DFT results

formula & symmetry & system & method & result \\
\hline
tetragonal WNiSr$_{2}$O$_{6}$ & - & uniaxial [001] strain of -2% & vdW-DF-cx & net magnetic moment μ 0.2 μ_B/atom \\
Ti4NbW3Cu4 & P-1 & at 10 GPa & r2SCAN meta-GGA & DOS within ~0.4 eV of E$_{F}$ 0.606 states/eV per atom \\